tetragonal Cs2ThI5Cl (I4mm) by r2SCAN+rVV10 => density-of-states mass of conduction electrons 1.9 mₑ, effective density of states at the conduction band edge at 300 K 6.8e+19 cm⁻³, CB1–CB2 separation 0.05 eV, m_h* 1.2 mₑ, hole density-of-states effective mass 3.2 mₑ, N_V (300 K) 1.5e+20 cm⁻³